Compound & Space group & System & Theory & Remark & ΔE$_{f}$ [eV atom⁻¹] \\
\hline
Cs$_{3}$RbI$_{4}$ & Im-3m, no. 229 & - & rev-vdW-DF2 & - & -1.86 \\
K$_{4}$Ca$_{4}$AsP$_{3}$ & P-1, no. 2 & - & DFT (PBEsol) & - & -0.81 \\
CaLaY2Te4 & Imma & Imma order with 62% unlike pairs & SCAN & doubtful: it includes the strain energy of another functional's geometry & -1.60 \\
Cu$_{4}$AlGaO$_{7}$ & P6$_{3}$/mmc, no. 194 & - & r2SCAN meta-GGA & - & -1.31 \\
CdHg$_{5}$S$_{2}$Se$_{4}$ & P1, no. 1 & - & r2SCAN meta-GGA & doubtful & -0.31 \\
ScNbRuIn & P4mm, no. 99 & - & DFT (PBEsol) & - & -0.35 \\
Sr$_{2}$HfAsO$_{6}$ & P2$_{1}$/c, no. 14 & - & DFT (PBEsol) & - & -2.70 \\
Zr$_{2}$PdAuGa$_{2}$ & P3m1, no. 156 & ordered P3m1 structure with 25% unlike-atom pairs & HSE06 hybrid DFT & doubtful: it includes the strain energy of another functional's geometry & -0.75 \\
Sr$_{3}$Fe$_{2}$O$_{4}$Br$_{2}$ & I4/mmm, no. 139 & - & r2SCAN+rVV10 & - & -2.36 \\
FeV$_{2}$S$_{4}$ & C2/m, no. 12 & - & DFT (PBEsol) & - & -0.97 \\
Ir$_{7}$Ge$_{3}$Si & P-6m2, no. 187 & - & HSE06 hybrid DFT & - & -0.17 \\
La3Sb2Te & P-3m1 & - & AM05 & doubtful: it includes the strain energy of another functional's geometry & -1.38 \\